Calculated properties

Task: estimate the HISS result for a V_O–2H complex near the o-HfO2(100)/a-SiO2 interface (0.7 Å into the orthorhombic HfO2 from interface 1) (remark: one site in one model; the same calculation in HSE06 missed its lab check).
Answer: E(+2/0) − Ev, orthorhombic HfO2 5.01 eV and E(0/-1) − Ev, orthorhombic HfO2 6.52 eV